Calculated properties

r²SCAN gives vacant O site near the junction of HfO2 with the (001) surface of Ge (1.2 Å into the amorphous HfO2 from interface 1, the upper (001) face of Ge against HfO2, total charge +1, reaction: H in the O vacancy → the vacancy + H on a nearby anion) (remark: one path at one site in one model; the products have a lower arrangement; only H's modes are counted; not checked against measurements) a ZPE correction to the forward barrier (H) of -0.089 eV, a ZPE correction to Ea,fwd with D in place of H of -0.063 eV, a zero-point shift of the backward barrier, protium of -0.160 eV, a zero-point energy correction to the reverse barrier for deuterium of -0.113 eV, a reaction-energy shift from zero-point motion for ¹H of 0.071 eV and a ΔE_ZPE (reaction, D) of 0.050 eV.

r²SCAN predicts that an O vacancy near the interface of SiO2-on-Si(001) (structure model 3) (5.7 Å into the amorphous SiO2 from interface 1, total charge 0, reaction: Si-Si + a free H atom → Si• + H-Si, or a bridge of H) (remark: one path at one site in one model; the start is hardly a minimum; only H's modes are counted; not checked against measurements) has a ZPE correction to the forward barrier (H) of 0.001 eV, a ZPE correction to Ea,fwd with D in place of H of 0.000 eV, a zero-point shift of the backward barrier, protium of -0.203 eV, a zero-point energy correction to the reverse barrier for deuterium of -0.143 eV, a reaction-energy shift from zero-point motion for ¹H of 0.203 eV and a ΔE_ZPE (reaction, D) of 0.144 eV.

r²SCAN gives a Si dangling bond backed by two Si and one Ge near the SiO2/Si0.75Ge0.25(110) interface, with the Si0.75Ge0.25 strained to Si (0.8 Å into the Si0.75Ge0.25 from interface 2, total charge 0, reaction: Si• + HF → Si-F + H) (remark: one path at one site in one model; the released atom ends up bonded, not free; only H's modes are counted; not checked against measurements) a ZPE correction to the forward barrier (H) of -0.221 eV, a ZPE correction to Ea,fwd with D in place of H of -0.156 eV, a zero-point shift of the backward barrier, protium of -0.087 eV, a zero-point energy correction to the reverse barrier for deuterium of -0.062 eV, a reaction-energy shift from zero-point motion for ¹H of -0.134 eV and a ΔE_ZPE (reaction, D) of -0.095 eV.

r²SCAN predicts that an O vacancy near the SiO2/GaN interface, polar faces of GaN (5.5 Å into the amorphous SiO2 from interface 2, the N face, (000-1), of GaN against SiO2, total charge 0, reaction: Si-Si + H2 → Si-H + H-Si) (remark: one path at one site in one model; may include a change elsewhere in the stack; only H's modes are counted; not checked against measurements) has a ZPE correction to the forward barrier (H) of 0.031 eV, a ZPE correction to Ea,fwd with D in place of H of 0.022 eV, a zero-point shift of the backward barrier, protium of -0.121 eV, a zero-point energy correction to the reverse barrier for deuterium of -0.086 eV, a reaction-energy shift from zero-point motion for ¹H of 0.153 eV and a ΔE_ZPE (reaction, D) of 0.108 eV.

r²SCAN gives a silicon dangling bond back-bonded to three oxygen atoms near the interface of SiO2 with Si0.5Ge0.5(001) coherently strained to Si (3.6 Å into the amorphous SiO2 from interface 2, total charge 0, reaction: Si-H → bare Si + H on a nearby anion) (remark: one path at one site in one model; only H's modes are counted; the same calculation in HSE06 missed its lab check) a ZPE correction to the forward barrier (H) of -0.081 eV, a ZPE correction to Ea,fwd with D in place of H of -0.057 eV, a zero-point shift of the backward barrier, protium of -0.144 eV, a zero-point energy correction to the reverse barrier for deuterium of -0.102 eV, a reaction-energy shift from zero-point motion for ¹H of 0.064 eV and a ΔE_ZPE (reaction, D) of 0.045 eV.

r²SCAN predicts that a Ge3≡Ge• dangling bond near the Al2O3/Ge(001) interface (0.6 Å into the Ge from interface 2, the lower (001) face of Ge against Al2O3, total charge +1, reaction: Ge-H → bare Ge + H in a nearby bond) (remark: one path at one site in one model; a carrier stays in the bands, so the reacting atoms have another charge; only H's modes are counted; not checked against measurements) has a ZPE correction to the forward barrier (H) of -0.073 eV, a ZPE correction to Ea,fwd with D in place of H of -0.052 eV, a zero-point shift of the backward barrier, protium of -0.046 eV, a zero-point energy correction to the reverse barrier for deuterium of -0.032 eV, a reaction-energy shift from zero-point motion for ¹H of -0.027 eV and a ΔE_ZPE (reaction, D) of -0.019 eV.

r²SCAN gives a threefold-coordinated As with a dangling bond, bonded to one As, one Ga and one In, near the interface of Al2O3 on the As-terminated In0.5Ga0.5As(001) surface (1.4 Å into the In0.5Ga0.5As from interface 2, the lower As-terminated (001) face of In0.5Ga0.5As against Al2O3, total charge 0, reaction: As-H → H in one of that atom's back bonds) (remark: one path at one site in one model; the bonds that change differ from those named; the reactants have a lower arrangement; only H's modes are counted; not checked against measurements) a ZPE correction to the forward barrier (H) of -0.074 eV, a ZPE correction to Ea,fwd with D in place of H of -0.052 eV, a zero-point shift of the backward barrier, protium of -0.076 eV, a zero-point energy correction to the reverse barrier for deuterium of -0.054 eV, a reaction-energy shift from zero-point motion for ¹H of 0.002 eV and a ΔE_ZPE (reaction, D) of 0.001 eV.